Calculated properties

r2SCAN+rVV10 with independent particles and G0W0's gap, at long wavelengths predicts that NbTaTe₂I₂ (space group Cm, #8) (gap: G0W0, wavelength: 1064, thickness: 500) has a n(0) (IPA) of 3.63 and a Δn(ω→0) in the IPA of 0.178.
r2SCAN+rVV10 with independent particles and HSE06's gap, at long wavelengths gives ReIrAs₂Te₂ (space group P2₁, #4) (gap: HSE06, wavelength: 589, thickness: 500) a n(0) (IPA) of 4.37 and a Δn(ω→0) in the IPA of 0.299.